Simulation summary

the wet-etch step in which HF in water breaks the Ge-Sn bond of the GeSn cluster model Ge(OH)<sub>3</sub>-SnH<sub>3</sub> (explicit solvation by 3 further H2O, 1 mol dm⁻³ etchant, associative mechanism as an alternative to the lowest route found) was studied in ωB97M-V/SMD//B3LYP-D4 (remark: this method missed its lab check; the vibrations don't confirm a saddle), where its Gibbs free energy of activation ΔG‡ at 25 °C for the greatest climb from the reactants or any previously reached minimum equals 149.5 kJ/mol.

the aqueous cleavage of the Si-O bond of Si(CH2NH2)(OH)2-OSiH3 (a cluster model of a low-k film or a silane's monolayer) by water (helped by H3PO4) (explicit solvation by 3 further H2O, 1 mol dm⁻³ etchant, associative mechanism as an alternative to the lowest route found) was studied in LC-ωPBE-D3(BJ)/SMD//B3LYP-D4 (remark: this method missed its lab check), where its Gibbs free energy of activation ΔG‡ at 25 °C for the greatest climb from the reactants or any previously reached minimum equals 56.3 kJ/mol.

scission of the Si–N bond in a corner SiH-NH moiety of the Si<sub>4</sub>(NH)<sub>6</sub> cage, a molecular model of silicon nitride with H substituents at the remaining corners, by aqueous HF<sub>2</sub>⁻ (explicit solvation by 3 further H2O, 1 mol dm⁻³ etchant, associative mechanism as an alternative to the lowest route found) was studied in PBE0-D3(BJ)/SMD//B3LYP-D4 (remark: this method missed its lab check; ωB97M-V's Si-N barriers are far below those from measured etch rates), where its Gibbs free energy of activation ΔG‡ at 25 °C for the greatest climb from the reactants or any previously reached minimum equals 49.8 kJ/mol.

the cleavage of the Si-Cl bond in SiCl<sub>2</sub>(OH)-Cl by aqueous F⁻ (explicit solvation by 3 further H2O, 1 mol dm⁻³ etchant, associative mechanism as an alternative to the lowest route found) was studied in ωB97M-V/C-PCM//B3LYP-D4 (remark: this method missed its lab check), where its Gibbs free energy of activation ΔG‡ at 25 °C for the greatest climb from the reactants or any previously reached minimum equals 46.8 kJ/mol.

Within ωB97M-V/SMD//B3LYP-D4, the aqueous cleavage of the Sn-O bond of Sn(OH)3-OIn(OH)2(H2O) (a cluster model of an oxide of In, Ga, Zn or Sn, such as IGZO or ITO) by HF with H3O⁺ (3 further explicit waters, etchant at 1 mol/L, its parts already together, an alternative to the lowest path found, a path on which the metal first binds the new group) (remark: this method missed its lab check; the metal has fewer neighbors than in many solids, so may react far more easily than its film; the metal may hold too few waters; ωB97M-V's barriers on metals are below measured ones; forms with a further bridge, which can be much lower, were left out) is found to have a Gibbs free energy of activation ΔG‡ at 25 °C for the greatest climb from the reactants or any previously reached minimum of 58.6 kJ/mol.

Within ωB97M-V/C-PCM//B3LYP-D4, the aqueous cleavage of the Si-O bond of SiF3-OGe(OH)3 (a cluster model of SiGe's oxide) by H3PO4 (3 further explicit waters, etchant at 1 mol/L, an alternative to the lowest path found, associative path) (remark: this method missed its lab check) is found to have a Gibbs free energy of activation ΔG‡ at 25 °C for the greatest climb from the reactants or any previously reached minimum of 58.0 kJ/mol.

Within LC-ωPBE-D3(BJ)/SMD//B3LYP-D4, Si–O bond scission in Si(OSiH<sub>3</sub>)<sub>2</sub>Cl-OSiH<sub>3</sub>, a molecular model of SiO<sub>2</sub>, via acidic hydrolysis with H<sub>3</sub>O⁺ in water (1 M etchant, 3 more waters treated explicitly, associative channel) (remark: this method missed its lab check; a lower path may exist; probably too high, as the hydronium must stay beside the bond) is found to have a Gibbs free energy of activation ΔG‡ at 25 °C for the greatest climb from the reactants or any previously reached minimum of 115.3 kJ/mol and a log10 k (Eyring, per bond, k in s⁻¹, 25 °C, 1 M etchant) of -7.4.

the aqueous cleavage of the Al-N bond of [Al(OH)3-NH2]⁻ (a cluster model of AlN in an alkali) by acid hydrolysis with H3O⁺ (3 more waters included explicitly, 1 mol dm⁻³ etchant, proceeds by hydrolysis) was studied in ωB97M-V/C-PCM//B3LYP-D4 (remark: this method missed its lab check; the metal has fewer neighbors than in many solids, so may react far more easily than its film; the metal may hold too few waters; ωB97M-V's barriers on metals are below measured ones), where its Gibbs free energy of activation ΔG‡ at 25 °C for the greatest climb from the reactants or any previously reached minimum equals 24.6 kJ/mol and its log10 k (Eyring, per bond, k in s⁻¹, 25 °C, 1 M etchant) equals 8.5.